TASK on r²SCAN+rVV10 geometries gives a slab of hexagonal wurtzite Al0.67Sc0.33N(0001) in contact on both sides with the (0001) surface of short-circuited ruthenium electrodes (8 cation planes thick, ordered alloy with zigzag chains of the rarer cation, hcp Ru strained to fit the film, abrupt single-domain model, with 1 N added for each outermost cation at its top interface, polarized toward the top interface) (remark: not checked against measurements) a through-thickness electric field in the film (positive along P, negative against it) of 2.8 MV/cm.
PBEsol on r²SCAN+rVV10 geometries predicts that a shorted capacitor of tetragonal (P4mm) PbZr0.5Ti0.5O3 (001) between Ir(001) electrodes (16 cation planes thick, ending in (Zr,Ti)O2 below and PbO above, ordered alloy, fcc Ir strained to fit the film, abrupt single-domain model, polarized toward the top interface) (remark: not checked against measurements) has a through-thickness electric field in the film (positive along P, negative against it) of 0.7 MV/cm.
PBEsol on r²SCAN+rVV10 geometries predicts that ferroelectric orthorhombic (Pca2_1) Hf0.5Zr0.5O2(001) sandwiched between RuAl(110) electrodes under short-circuit conditions (8-cation-plane ordered film, CsCl-type RuAl strained to the film lattice, abrupt single-domain model, cubic fluorite as the zero of polarization, 1/2 F added for every outermost cation at the top interface, P directed away from it) (remark: not checked against measurements) has a through-thickness electric field in the film (positive along P, negative against it) of 0.9 MV/cm.
PBEsol on r²SCAN+rVV10 geometries gives a zero-bias junction of FE Hf0.5Zr0.5O2(001) (Pca2_1) with O-terminated RuO2(100) on both sides (8 cation planes thick, ordered alloy, rutile RuO2 strained to fit the film, abrupt single-domain model, polarization counted from cubic fluorite, with 1/2 O added for each outermost cation at its top interface, polarized away from the top interface) (remark: not checked against measurements; sensitive to spin; the film became distorted at an interface) a through-thickness electric field in the film (positive along P, negative against it) of -9.6 MV/cm.